1. TiSi$_{2}$ (titanium disilicide) (Fddd), randomly distributed substitutional Cl on Si sites, c = 6.2/100 per lattice site, or 9% relative to Si sites only: LDA on PBEsol geometries DOS at E$_{F}$ 0.36 states/(eV atom)
2. 3C-SiC (F-43m), C on Si's site next to N on C's site, in its lowest form at each charge: r2SCAN (remark: not checked against measurements) lowest of the three principal elastic dipole components, charge +1, Fermi level pinned to the VBM (positive = lattice dilation) -20.3 eV, intermediate principal component of the defect elastic dipole in charge state +1, Fermi energy at the valence-band maximum, positive for a defect that expands the host -20.3 eV, highest principal component of the elastic dipole tensor, P$_{max}$ (charge state +1, Fermi level at the valence band maximum, positive for expansion of the host) 3.4 eV